| Formula | Space group | Functional | Result |
|---|---|---|---|
| Cr₃V₅Ta₄ | P6̄m2 | r2SCAN meta-GGA | formation energy -0.1 eV/atom |
| AuPS₄ | P1̄ | rev-vdW-DF2 | calculated band gap 0.9 eV |
| CaSiN2 | I-42d | r2SCAN meta-GGA | shear modulus 84 GPa; Young's modulus 212 GPa |
| Mg3TeO6 | R-3 | r2SCAN meta-GGA | magnetic moment 0.0 μB/atom |